Computed values

beta-Si₃N₄, Pt incorporated on the Si sublattice (Pt_Si), charge -1, spin 1/2, about C1 symmetry, nucleus: N with 2 Si at 1.71 to 1.72 Å and 1 Pt at 2.04 Å, 2.04 Å from the atom with the most spin; HSE06; p-orbital spin population in the atom's PAW sphere: 0.018 electrons
zincite (ZnO), complex formed by a Zn vacancy and Cu incorporated on the Zn sublattice (V_Zn–Cu_Zn), charge +1, spin 2, about C1 symmetry, nucleus: O with 1 Cu at 1.82 Å and 2 Zn at 1.95 Å, 1.82 Å from the atom with the most spin; HSE06 (remark: the ground state is unsure; sensitive to the k-mesh); p-orbital spin population in the atom's PAW sphere: 0.350 electrons
HfO₂ [Pca2₁, #29], Si incorporated on the Hf sublattice (Si_Hf), charge -1, spin 1/2, about C1 symmetry, nucleus: O with 1 Si at 1.71 Å and 2 Hf at 2.11 to 2.23 Å, 1.71 Å from the atom with the most spin; HSE06 (remark: the electron may be partly the host's own); p-orbital spin population in the atom's PAW sphere: 0.033 electrons
quartz (SiO₂) [P3₂21, #154], complex formed by C incorporated on the Si sublattice and C incorporated on the O sublattice (C_Si–C_O), charge +1, spin 1/2, about C1 symmetry, nucleus: O with 1 C at 1.28 Å and 1 Si at 1.71 Å, 2.41 Å from the atom with the most spin; HSE06; p-orbital spin population in the atom's PAW sphere: 0.037 electrons
α-Al2O3 [R-3c], Ga on Al's site, charge +1, spin 1/2, about C1 symmetry, nucleus: O with 3 Al at 1.85 to 2.03 Å, with the most spin; HSE06; p-orbital spin population in the atom's PAW sphere: 0.497 electrons
HfZrO₄ [Pc, #7], Ti incorporated on the Hf sublattice (Ti_Hf), polar orthorhombic phase, Hf and Zr in alternate (001) planes, charge -2, spin 1, about C1 symmetry, nucleus: O with 2 Zr at 2.03 to 2.17 Å and 1 Hf at 2.10 Å, 3.59 Å from the atom with the most spin; HSE06; p-orbital spin population in the atom's PAW sphere: 0.004 electrons
wurtzite GaN [P6₃mc, #186], complex formed by a N vacancy and Mg incorporated on the Ga sublattice (V_N–Mg_Ga), charge +1, spin 1/2, about Cs symmetry, nucleus: N with 4 Ga at 1.90 to 1.97 Å, 1.9 Å from the atom with the most spin, mean of 2 alike; HSE06 (remark: this charge is never the stable one); p-orbital spin population in the atom's PAW sphere: 0.020 electrons
rutile TiO₂ [P4₂/mnm, #136], Fe incorporated on the Ti sublattice (Fe_Ti), charge +2, spin 2, about Cs symmetry, nucleus: O with 1 Fe at 1.90 Å and 2 Ti at 1.95 to 2.00 Å, 1.9 Å from the atom with the most spin, mean of 2 alike; HSE06; p-orbital spin population in the atom's PAW sphere: 0.033 electrons